{"compound": "zinc-blende InP", "space_group": "F-43m", "method": "r2SCAN with the gap of HSE06, with independent particles", "highest principal refractive index n_max (λ → ∞)": 2.98, "oscillator energy in the single-oscillator model of refractive index dispersion [eV]": 4.3}